Simulation summary

NiAuCuIn (P42/mmc) by PBEsol → cell volume per atom 14.5 Å³/atom